Computed values

Tl4PbTe3 [I4/mcm, no. 140], Sb dopant on a Te site (10-fold site), with 8.33% antimony
functional: r2SCAN
unit cell dimension a: 8.950 Å
c-axis lattice parameter: 13.16 Å
average distance from the impurity site to the 10 nearest atoms: 3.511 Å
per-atom volume change ΔV/V0: -1.313 %

LiVSe2 [R3m, no. 160], Sn dopant on a vanadium site, 1 of 7 replaced
functional: r2SCAN
unit cell dimension a: 3.647 Å
c-axis lattice parameter: 20.00 Å
average distance from the impurity site to the 6 nearest atoms: 2.822 Å
per-atom volume change ΔV/V0: 13.22 %

YAlO3 [Pnma, no. 62], Zn dopant on an Al site, 1 of 8 replaced
functional: r2SCAN
unit cell dimension a: 5.396 Å
length of lattice vector b: 7.389 Å
c-axis lattice parameter: 5.190 Å
average distance from the impurity site to the 6 nearest atoms: 2.013 Å
per-atom volume change ΔV/V0: 1.659 %

alpha-GeSe [Pnma], Zn substituting for Ge, 1 in 16
functional: r²SCAN+rVV10
unit cell dimension a: 11.04 Å
length of lattice vector b: 3.801 Å
c-axis lattice parameter: 4.573 Å
average distance from the impurity site to the 3 nearest atoms: 2.374 Å
per-atom volume change ΔV/V0: 0.833 %

Ga4NP2As [Pm, no. 6]
functional: r2SCAN
unit cell dimension a: 6.094 Å
length of lattice vector b: 3.713 Å
c-axis lattice parameter: 6.463 Å

YNiP2 [I-4m2, no. 119], As dopant on a P site, 1 of 18 replaced
functional: r2SCAN
unit cell dimension a: 3.818 Å
c-axis lattice parameter: 9.157 Å
average distance from the impurity site to the 3 nearest atoms: 2.339 Å
per-atom volume change ΔV/V0: 0.706 %

Nb2Mn3Al [P63/mmc, no. 194]
functional: PBEsol
unit cell dimension a: 4.818 Å
c-axis lattice parameter: 7.968 Å

Cd5ZnSe6 [P3m1]
functional: r2SCAN
unit cell dimension a: 4.278 Å
c-axis lattice parameter: 21.11 Å

BaSi2 [P6/mmm, no. 191], Cu dopant on a Si site, 1 of 24 replaced
functional: r2SCAN
unit cell dimension a: 4.103 Å
average distance from the impurity site to the 3 nearest atoms: 2.315 Å

Y3Ni2Zn [P4/mmm]
functional: r2SCAN
unit cell dimension a: 3.432 Å
c-axis lattice parameter: 10.30 Å

Sc5HfN4, (100) film, about 13 Å thick (on the ordered crystal's own axes)
functional: PBEsol
unit cell dimension a: 3.181 Å
length of lattice vector b: 6.398 Å
average nearest-neighbor distance: 2.185 Å
thickness between the outermost atoms: 11.18 Å

Pd5ZnSe [P4/mmm, no. 123], Ag dopant on a Pd site (12-fold site), 1 of 20 replaced
functional: PBEsol
unit cell dimension a: 3.943 Å
c-axis lattice parameter: 6.902 Å
average distance from the impurity site to the 12 nearest atoms: 2.766 Å
per-atom volume change ΔV/V0: 0.618 %

Mg2Zn5Te7 [Imm2, no. 44]
functional: r2SCAN
unit cell dimension a: 4.387 Å
length of lattice vector b: 30.79 Å
c-axis lattice parameter: 6.225 Å

ThTlTe2Cl [P-1, no. 2], Se dopant on a Cl site, 1 of 6 replaced
functional: r2SCAN
unit cell dimension a: 4.529 Å
length of lattice vector b: 9.258 Å
c-axis lattice parameter: 9.618 Å
average distance from the dopant atom to the nearest neighboring atom: 2.726 Å
per-atom volume change ΔV/V0: -0.537 %

CoPtNi2 [I4/mmm, no. 139]
functional: PBEsol
unit cell dimension a: 3.604 Å
c-axis lattice parameter: 7.209 Å
theoretical density: 13.18 g/cc
average nearest-neighbor distance: 2.548 Å
closest atom–atom distance: 2.548 Å

Sr3InO [Pm-3m, no. 221], Si dopant on an In site, 1 of 7 replaced
functional: r2SCAN
unit cell dimension a: 5.175 Å
average distance from the impurity site to the 12 nearest atoms: 3.603 Å
per-atom volume change ΔV/V0: -1.439 %

Zr5Ru6Al [C2/m, no. 12]
functional: r2SCAN
unit cell dimension a: 7.890 Å
length of lattice vector b: 13.66 Å
c-axis lattice parameter: 4.546 Å

antiperovskite Y3AlC, N dopant on a C site, 1 of 8 replaced
functional: r2SCAN
unit cell dimension a: 4.872 Å
average distance from the impurity site to the 6 nearest atoms: 2.430 Å
per-atom volume change ΔV/V0: -0.950 %

PtPdIn [C2/m, no. 12]
functional: r2SCAN
unit cell dimension a: 8.757 Å
length of lattice vector b: 4.129 Å
c-axis lattice parameter: 5.670 Å

Ba2PdCuP2 [P-6m2, no. 187]
functional: r2SCAN
unit cell dimension a: 4.201 Å
c-axis lattice parameter: 9.382 Å
theoretical density: 5.866 g/cc
average nearest-neighbor distance: 2.741 Å
closest atom–atom distance: 2.425 Å

Sc2PtSn [P21/m, no. 11]
functional: r2SCAN
unit cell dimension a: 5.720 Å
length of lattice vector b: 4.415 Å
c-axis lattice parameter: 7.116 Å

Sn2Ge5Si [Pmm2, no. 25], Sb dopant on a Si site, 1 of 4 replaced
functional: r2SCAN
unit cell dimension a: 4.192 Å
length of lattice vector b: 4.198 Å
c-axis lattice parameter: 11.84 Å
average distance from the impurity site to the 4 nearest atoms: 2.758 Å
per-atom volume change ΔV/V0: 2.679 %

Mn2InTaO6 [R3], Pb substituting for In, 1 in 4
functional: r2SCAN
unit cell dimension a: 5.379 Å
c-axis lattice parameter: 14.34 Å
average distance from the impurity site to the 6 nearest atoms: 2.460 Å
per-atom volume change ΔV/V0: 1.434 %

ZrAgZnSn [Pmmm], Sc substituting for Zr, 1 in 8
functional: r2SCAN
unit cell dimension a: 4.121 Å
length of lattice vector b: 4.219 Å
c-axis lattice parameter: 4.392 Å
average distance from the impurity site to the 12 nearest atoms: 2.994 Å
per-atom volume change ΔV/V0: 0.068 %